crystal, symmetry, method, result
monoclinic Cs2Te2S(001) surface, No. 9, r²SCAN+rVV10, E_surf 0.2 J m-2
ilmenite-type CuVO3, No. 148, r²SCAN+U, bulk modulus K 147 GPa